Simulation summary

With r²SCAN+rVV10, we obtain for a W atom (in Cl5W; bonded to 5 Cl, and to Co and Si of the surface) of reacted WCl6 (split into Cl5W (on Co and Si) and Cl (on Si)) on uncovered (111) face of CoSi2 with a terminal silicon–cobalt–silicon trilayer (surface concentration Γ = 0.91 nm⁻²) (remark: other products may be lower) a smallest bonded W–Cl distance of 2.27 Å, a maximum W–Cl bond length of 2.57 Å, a W–Co bond length to the surface of 2.41 Å, a W–Si bond length to the surface of 2.97 Å and a perpendicular height above the outermost heavy atom of the adsorbate-free substrate of 2.1 Å.